DFT results

compound	space group	functional	theoretical E_gap [eV]	experiment
PbBiHg2F7	P1	DD-r²SCANH with spin-orbit coupling	5.4	-
Li4(CN2)S	P4/mmm	HSE06	3.9	-
2D layered perovskite Cs₃Sb₂I₉	-	HSE06	1.8	band gap = 2.05 eV (layered perovskite)
Ag₂CuTaTe₄	P4̄2m	r²SCAN+rVV10	1.3	-
tolovkite (IrSbS)	-	HSE06	2.2	-
NaAlF₄	P2₁/c	HSE06	9.4	-
K₂ZnH₄	Pnma	HSE06	5.3	-
TiIrAl	P6̄2m	r2SCAN	0.0	-
rock-salt CuBr	-	HSE06	1.9	CuBr (zincblende, F-43m): band gap = 3.1 eV (low-temperature data where available)
CdIBr	Pmmn	HSE06	2.8	-
HfSeS	P3m1	r2SCAN	1.1	-
MgGa₂Ge₂O₈	Cmce	r2SCAN	2.9	-